Calculated properties

Calculations on gaseous BH2(iPr) (name: isopropylborane) with binary-encounter-Bethe (BEB) theory on G0W0 levels//ωB97X-D3(BJ) (remark: not checked against measurements) yield a total electron-impact ionization cross section at 100 eV of 11.3 Å², a total electron-impact ionization cross section at 200 eV of 8.77 Å², a total electron-impact ionization cross section at 500 eV of 5.06 Å² and a total electron-impact ionization cross section at 1000 eV of 3.05 Å².
With binary-encounter-Bethe (BEB) theory on G0W0 levels//ωB97X-D3(BJ), we obtain for gaseous CF3SH (name: trifluoromethanethiol) (remark: not checked against measurements) a total electron-impact ionization cross section at 100 eV of 8.46 Å², a total electron-impact ionization cross section at 200 eV of 7.38 Å², a total electron-impact ionization cross section at 500 eV of 4.70 Å² and a total electron-impact ionization cross section at 1000 eV of 2.95 Å².
Calculations on gaseous HOBr (name: hypobromous acid) with binary-encounter-Bethe (BEB) theory on G0W0 levels//ωB97X-D3(BJ) (remark: not checked against measurements) yield a total electron-impact ionization cross section at 100 eV of 5.89 Å², a total electron-impact ionization cross section at 200 eV of 4.70 Å², a total electron-impact ionization cross section at 500 eV of 2.77 Å² and a total electron-impact ionization cross section at 1000 eV of 1.68 Å².
With binary-encounter-Bethe (BEB) theory on G0W0 levels//ωB97X-D3(BJ), we obtain for gaseous MnOF2 (name: difluorooxomanganese) (remark: not checked against measurements) a total electron-impact ionization cross section at 100 eV of 7.04 Å², a total electron-impact ionization cross section at 200 eV of 6.57 Å², a total electron-impact ionization cross section at 500 eV of 4.44 Å² and a total electron-impact ionization cross section at 1000 eV of 2.86 Å².
Calculations on gaseous FeOF (name: fluorooxoiron) with binary-encounter-Bethe (BEB) theory on G0W0 levels//ωB97X-D3(BJ) (remark: not checked against measurements; a ground state's spin is unsure) yield a total electron-impact ionization cross section at 100 eV of 6.34 Å², a total electron-impact ionization cross section at 200 eV of 5.82 Å², a total electron-impact ionization cross section at 500 eV of 3.91 Å² and a total electron-impact ionization cross section at 1000 eV of 2.52 Å².